Calculated properties

ωB97M-V with measured sublimation enthalpies and rev-vdW-DF2's formation energy of the solid predicts that the overall reaction 5 Mo(CO)₆(g) + 3 SiH₄(g) ⟶ Mo₅Si₃(s) + 30 CO(g) + 6 H₂(g) (remark: this method missed its lab check) has a ΔH_298K for the reaction of 7.26 eV.
CCSD(T) with measured sublimation enthalpies gives the reaction Ru(cymene)(chd)(g) + 21/2 CH3OH(g) → Ru(s) + 21/2 CO(g) + 16 CH4(g) (chd: 1,3-cyclohexadiene, cymene: p-cymene) a ΔH_298K for the reaction of -3.93 eV.
ωB97M-V with measured sublimation enthalpies and rev-vdW-DF2's formation energy of the solid predicts that the reaction Ni(iPr-amd)2(g) + AlI3(g) + 1/2 H2(g) → NiAl(s) + 2 CH3CH(CH3)NC(CH3)NC(CH3)CH3(g) + 3 HI(g) (iPr-amd: N,N'-diisopropylacetamidinate) (remark: this method missed its lab check) has a ΔH_298K for the reaction of 2.06 eV.
ωB97M-V with measured sublimation enthalpies and rev-vdW-DF2's formation energy of the solid predicts that the reaction NiCp2(g) + 3 Al(N(CH3)2)3(g) → NiAl3(s) + 9 CH3NCH2(g) + 5 C2H2(g) + 9/2 H2(g) (remark: this method missed its lab check) has a ΔH_298K for the reaction of 19.87 eV.